Calculated properties

## (201) Co$_2$Ni$_5$ surface [No. 15]
DFT-r2SCAN results
work function φ: 5.00 eV

## (112) Cu$_5$Al$_6$ surface [No. 71]
DFT-r2SCAN results
work function φ: 4.49 eV

## (113) ZrCuSiP surface [No. 129]
DFT-r2SCAN results
work function φ: 4.53 eV

## (10$\bar{1}$1) Nb$_3$N$_2$ surface [No. 167]
DFT-r2SCAN results
work function φ: 3.28 eV

## IrAl3 [P63/mmc], (0001) surface
DFT-r2SCAN results
work function φ: 3.71 eV

## (20$\bar{1}$) Sc$_8$Ni$_2$Ru surface [No. 12], spin-paired calculation
DFT-r2SCAN results
work function φ: 3.21 eV

## (210) ZrTi$_2$Ge surface [No. 86]
r²SCAN+rVV10 results
work function φ: 3.96 eV

## (110) HfTa$_2$N surface [No. 129]
DFT-PBEsol results
work function φ: 4.06 eV

## (22$\bar{4}$3) hexagonal niobium disilicide surface
DFT (LDA) results
work function φ: 4.62 eV
measured: NbSi2 (P6222): work function = 4.2 eV

## VMo4Si3 [I4/mcm], (112) surface
DFT-r2SCAN results
work function φ: 4.25 eV

## CrWO4 [Cmmm], (010) surface
DFT-r2SCAN results
work function φ: 4.92 eV

## (111) Pd$_2$AuBi surface [No. 123]
r²SCAN+rVV10 results
work function φ: 4.56 eV

## (100) MnFe$_4$ surface [No. 69]
DFT-r2SCAN results
work function φ: 3.74 eV

## (0001) Ti$_3$SnC$_2$ surface [No. 194]
DFT (LDA) results
work function φ: 4.95 eV

## (02$\bar{2}$1) Co$_3$Ga$_2$ surface [No. 166]
DFT-r2SCAN results
work function φ: 4.65 eV

## (012) Y$_4$PbS$_2$ surface [No. 63]
DFT-r2SCAN results
work function φ: 3.57 eV

## (100) Rh$_6$CuGa$_5$ surface [No. 65]
DFT-r2SCAN results
work function φ: 4.79 eV

## (102) FeIn$_3$ surface [No. 136], spin-paired calculation
DFT (LDA) results
work function φ: 4.45 eV

## dinickel boride (Ni$_2$B) [No. 140], (211) slab, spin-paired calculation
RPBE results
work function φ: 5.01 eV

## ThRuSi3 [I4mm], (100) surface
DFT-r2SCAN results
work function φ: 4.00 eV

## yttrium hexaboride (YB$_6$) [No. 221], (211) slab
DFT-r2SCAN results
work function φ: 4.42 eV
measured: YB6 (Pm-3m): work function = 2.2 eV (apparent (Richardson) work function, thermionic emission)

## (201) TaNb$_6$In surface [No. 200]
DFT-r2SCAN results
work function φ: 4.06 eV

## (211) TlCu$_3$S$_3$ surface [No. 223]
DFT-r2SCAN results
work function φ: 5.34 eV

## (11$\bar{2}$) Ce$_2$Cu$_2$Zn surface [No. 12]
DFT-r2SCAN results
work function φ: 2.90 eV